Computed values

orthorhombic Ti3Al5 (No. 65)
functional: DFT-r2SCAN
states at the Fermi level: 0.53 per eV per atom

K3Na2IrO6 (C2/m)
functional: DFT-r2SCAN
states at the Fermi level: 0.55 per eV per atom

tetragonal Hf3TaRh2 (No. 123)
functional: DFT-r2SCAN
states at the Fermi level: 0.57 per eV per atom

orthorhombic Ca2Ir4PtB4 (No. 69)
functional: DFT-r2SCAN
states at the Fermi level: 0.084 per eV per atom

monoclinic CsSr(CO3)2 (No. 15)
functional: DFT-r2SCAN
states at the Fermi level: 0.45 per eV per atom

Zr10Ge7 (P-31m)
functional: DFT-r2SCAN
states at the Fermi level: 0.46 per eV per atom

Cu2Zn7 (P-31m)
functional: DFT-r2SCAN
states at the Fermi level: 0.24 per eV per atom

Mg6PdCu (I4/mmm)
functional: DFT-r2SCAN
states at the Fermi level: 0.28 per eV per atom

tetragonal PaRu2Au (No. 123)
functional: DFT-r2SCAN
states at the Fermi level: 0.73 per eV per atom

monoclinic WMoPt3 (No. 12)
functional: DFT-r2SCAN
states at the Fermi level: 0.65 per eV per atom

rhombohedral Hf3TaC4 (No. 166)
functional: DFT-r2SCAN
states at the Fermi level: 0.20 per eV per atom

hexagonal Lu5Pb3 (No. 193)
functional: DFT-r2SCAN
states at the Fermi level: 0.49 per eV per atom

PuNi4 (C2/m)
functional: DFT-r2SCAN
states at the Fermi level: 0.97 per eV per atom

rhombohedral SrRh(BO3)2 (No. 148)
functional: DFT-r2SCAN
states at the Fermi level: 0.33 per eV per atom

hexagonal Sr5Cu4 (No. 193)
functional: DFT-r2SCAN
states at the Fermi level: 0.73 per eV per atom

Ti7As4 (C2/m)
functional: DFT-r2SCAN
states at the Fermi level: 0.64 per eV per atom

tetragonal Rh2IrAu (No. 123)
functional: DFT-r2SCAN
states at the Fermi level: 0.84 per eV per atom

tetragonal Sr2Pt3AgAs4 (No. 115)
functional: DFT-r2SCAN
states at the Fermi level: 0.27 per eV per atom

Ti7Rh (Immm)
functional: DFT-r2SCAN
states at the Fermi level: 1.07 per eV per atom

tetragonal FeRu (No. 123)
functional: DFT-r2SCAN
states at the Fermi level: 0.72 per eV per atom

rhombohedral MgInAs (No. 166)
functional: r2SCAN+rVV10
states at the Fermi level: 0.17 per eV per atom

Ca4Mg3Zn2 (C2/m)
functional: DFT-r2SCAN
states at the Fermi level: 0.66 per eV per atom

rhombohedral HfRh4Al3 (No. 166)
functional: DFT-r2SCAN
states at the Fermi level: 0.48 per eV per atom

orthorhombic Y5RhGa2 (No. 55)
functional: DFT-r2SCAN
states at the Fermi level: 0.68 per eV per atom

orthorhombic SrIrAl4 (No. 51)
functional: DFT-r2SCAN
states at the Fermi level: 0.28 per eV per atom

monoclinic La3Al2Si4 (No. 12)
functional: DFT-r2SCAN
states at the Fermi level: 0.53 per eV per atom

tetragonal TaV2Ru3 (No. 123)
functional: DFT-r2SCAN
states at the Fermi level: 0.74 per eV per atom

Ta2VRu (Fm-3m)
functional: DFT-r2SCAN
states at the Fermi level: 0.47 per eV per atom

tetragonal TbCuAs2 (No. 129)
functional: DFT-r2SCAN
states at the Fermi level: 0.21 per eV per atom

monoclinic NiV2Se4 (No. 12)
functional: DFT-r2SCAN
states at the Fermi level: 0.079 per eV per atom

hexagonal Ta4AuC3 (No. 194)
functional: DFT-r2SCAN
states at the Fermi level: 0.41 per eV per atom

triclinic La3Fe2Ru4 (No. 2)
functional: DFT-r2SCAN
states at the Fermi level: 0.86 per eV per atom